Task: estimate the r2SCAN+SOC result for In$_2$GaAlAs$_3$P in Cm (ε$_{biax}$ = -2% in the (001) plane).
Answer: energy relative to the unstrained cell 7.749 meV/atom and mean in-plane stress, positive in tension -2.548 GPa

Q: What does MACE-MPA-0 (machine-learned potential) give for RbCu$_2$VS$_4$ in Ama2 ([100]–[010] shear strain: +4.5%)?
A: The energy relative to the unstrained cell is 0.987 meV/atom and the shear stress is 0.283 GPa.